First-principles data

LDA (VWN) gives VRhZn [P4/nmm] (biaxial ε∥ = -2%, (001) plane) (remark: doubtful: the average over energy may be far from the value at the Fermi level itself, and can even change the other way) a N(E) within ~0.2 eV of EF of 0.706 states/eV per atom.
vdW-DF3-opt2 gives In3Ga5P2As6 [R3m] (at 1 GPa) a theoretical Eg of 0.0 eV.